DFT results

Within r²SCAN molecular dynamics, the recoil ejection of C from the surface of free sheet of graphene (kick along the outward normal to the C atom, which has 3 C-C bonds to the surface and is outermost, 3.91 nm² cell at 0 K, one trajectory after a recoil of 21.82 eV) is found to have a restoring force on C at 36.93 fs of 0.57 eV/Å and a restoring force on C at 47.67 fs of 0.22 eV/Å.